transition-state theory on optB88-vdW//r²SCAN+rVV10 run on bare Ru(0001), reaction [C2H3O2]* + MoCl5 → Cl* + [C2H3O2]MoCl4* at a full inhibitor layer of acetic acid (bound by AcOH → C2H3O2* + ½ H2; 7.6 per nm²), 1.57 nm² cell, gas at 10 Pa (remark: not checked against measurements; each molecule is taken to wait as the bound ion; the adsorbed precursor is ionized, so this holds only at about one per cell; the product can fall back, so it assumes a further step that takes 1 s; with estimated vibrations) finished: log10 of the net rate per site in s⁻¹ at 250 °C, ignoring competing reactions = -16.5, log10 of the net rate per site in s⁻¹ at 400 °C, ignoring competing reactions = -15.2, log10 of the net rate per site in s⁻¹ at 550 °C, ignoring competing reactions = -15.0
transition-state theory on rev-vdW-DF2//r²SCAN+rVV10 run on SiOCH, modeled as methylated amorphous SiO2 with 2.8 Si-CH3 and 1.4 OH per nm², reaction butanal → C4H8O(CH3)* (in which the surface's Si-C bond parts, with what it took from the surface in brackets), 1.45 nm² supercell, gas pressure 10 Pa (remark: this method missed its lab check on sticking probabilities; one patch of a glass that a learned potential made; the slab may have a lower form; with estimated vibrations) finished: log10 of the net rate per site in s⁻¹ at 150 °C, ignoring competing reactions = -24.3, log10 of the net rate per site in s⁻¹ at 250 °C, ignoring competing reactions = -19.8, log10 of the net rate per site in s⁻¹ at 350 °C, ignoring competing reactions = -16.8, log10 of the net rate per site in s⁻¹ at 450 °C, ignoring competing reactions = -14.6
transition-state theory on r²SCAN+rVV10 run on β-Si3N4(0001) with a mixed termination of Si-H at 6.0 nm⁻² and NH at 6.0 nm⁻², reaction Si-H* + SiMe3(NMe2) → Si-SiMe3* + HNMe2 (SiMe3(NMe2) = (dimethylamino)trimethylsilane), 1.50 nm² supercell, gas pressure 10 Pa (remark: this method missed its lab check on sticking probabilities; with estimated vibrations) finished: log10 of the net rate per site in s⁻¹ at 150 °C, ignoring competing reactions = -28.5, log10 of the net rate per site in s⁻¹ at 250 °C, ignoring competing reactions = -24.0, log10 of the net rate per site in s⁻¹ at 350 °C, ignoring competing reactions = -20.9, log10 of the net rate per site in s⁻¹ at 450 °C, ignoring competing reactions = -18.6
transition-state theory on rev-vdW-DF2//r²SCAN+rVV10 run on amorphous TiO2 with 4.1 OH/nm², reaction Ru(EtCp)2 → Ru(EtCp)* + EtCp* (Ru(EtCp)2 = bis(ethylcyclopentadienyl)ruthenium), 1.46 nm² supercell, gas pressure 10 Pa (remark: this method missed its lab check on sticking probabilities; a higher saddle may lie on the way; one patch of a glass that a learned potential made; the product can fall back, so it assumes a further step that takes 1 s; the saddle covers only part of the step; the saddle may be that of another motion; with estimated vibrations) finished: log10 of the net rate per site in s⁻¹ at 150 °C, ignoring competing reactions = -26.4, log10 of the net rate per site in s⁻¹ at 250 °C, ignoring competing reactions = -22.2, log10 of the net rate per site in s⁻¹ at 350 °C, ignoring competing reactions = -20.9, log10 of the net rate per site in s⁻¹ at 450 °C, ignoring competing reactions = -20.0